First-principles data

formula & symmetry & method & result \\
\hline
MgBeSi₂P₄ & I4̄2m & an optimally tuned hybrid (PBE-based) & computed Eg,dir − Eg,fund (OT hybrid functional) 0.00 eV; tuned amount of Fock exchange in the short range 23.9 %; spatial spread of the Wannier orbital on which the hybrid functional is tuned 2.86 Å² \\
wurtz-stannite AgCd₂GaS₄ & - & an optimally tuned hybrid (PBE-based, with a spin-orbit correction) & computed Eg,dir − Eg,fund (OT hybrid functional) 0.00 eV \\
chalcopyrite CuInS2 & I-42d & an optimally tuned hybrid (PBE-based, with a spin-orbit correction) & computed Eg,dir − Eg,fund (OT hybrid functional) 0.00 eV \\
Cu₄P₃Se₄ & P1̄ & an optimally tuned hybrid (PBE-based, with a spin-orbit correction) & computed Eg,dir − Eg,fund (OT hybrid functional) 0.26 eV \\
BaSn₃O₄ & P6̄2c & an optimally tuned hybrid (PBE-based, with a spin-orbit correction) & computed Eg,dir − Eg,fund (OT hybrid functional) 0.00 eV \\
Ag₂MgGeO₄ & I4̄ & an optimally tuned hybrid (PBE-based, with a spin-orbit correction) & computed Eg,dir − Eg,fund (OT hybrid functional) 0.22 eV \\
CaS3O10 & P21/c & an optimally tuned hybrid (PBE-based) & computed Eg,dir − Eg,fund (OT hybrid functional) 0.00 eV; tuned amount of Fock exchange in the short range 37.4 %; spatial spread of the Wannier orbital on which the hybrid functional is tuned 2.06 Å² \\
Ca₃Ga₂Ge₄O₁₄ & C2 & an optimally tuned hybrid (PBE-based, with a spin-orbit correction) & computed Eg,dir − Eg,fund (OT hybrid functional) 0.00 eV \\
Hg₃BeS₄ & I4̄2m & an optimally tuned hybrid (PBE-based, with a spin-orbit correction) & computed Eg,dir − Eg,fund (OT hybrid functional) 0.00 eV \\
Cu2ZrSe3 & C2/m & an optimally tuned hybrid (PBE-based, with a spin-orbit correction) & computed Eg,dir − Eg,fund (OT hybrid functional) 0.30 eV \\
CuCdAlTe₃ & I4̄2d & an optimally tuned hybrid (PBE-based, with a spin-orbit correction) & computed Eg,dir − Eg,fund (OT hybrid functional) 0.00 eV \\
AgZn₂InTe₄ & I4̄ & an optimally tuned hybrid (PBE-based, with a spin-orbit correction) & computed Eg,dir − Eg,fund (OT hybrid functional) 0.00 eV \\